Computed values

Crystal & Space group & System & Functional & Remark & Result \\
\hline
Ba$_{2}$GeNi & R3m, rhombohedral & neutral barium-site vacancy (site 2 of 2), 28-atom cell, from the pure elements & DFT (r2SCAN) & - & formation energy 2.2 eV \\
Sr3Mg4Y & P4/mmm & neutral Mg-on-Sr antisite (next to 8 Mg, 5 Sr and 1 Y), 32-atom cell & SCAN+rVV10 & - & DOS near E$_{F}$ (about ±0.4 eV) 0.883 states/eV per atom \\
monoclinic AlBi₂H₂InRb₂ & Pm & - & hybrid DFT (HSE06) & - & D$_{calc}$ 5.075 g/cc; mean distance to the closest neighbouring atom 2.274 Å; mean nearest-neighbour distance of In 1.835 Å; mean nearest-neighbour distance of Al 1.651 Å \\
PuRu2Si2 & I4/mmm & Sc substituting for Pu, 1 in 5 & DFT (PBEsol) & - & substitution energy E$_{sub}$ -0.2 eV \\
Au$_{5}$Ta & Amm2, orthorhombic & - & DFT (r2SCAN) & - & DOS near E$_{F}$ (about ±0.4 eV) 0.485 states/eV per atom \\
Cu2ZrS3 & P21/m & - & rVV10 & without LO-TO splitting & highest phonon wavenumber at q = 0 (without LO–TO splitting) 375 cm-1 \\
Pt$_{2}$ScSi (110) surface & Cmcm, orthorhombic & 10.3 Å film & DFT (PBEsol) & - & E$_{surf}$ 2.1 J/m² \\
Bi$_{2}$HgSn$_{2}$ (001) surface & P$\bar{1}$, triclinic & 23.0 Å film & DFT (PBEsol) & - & E$_{surf}$ 0.5 J/m² \\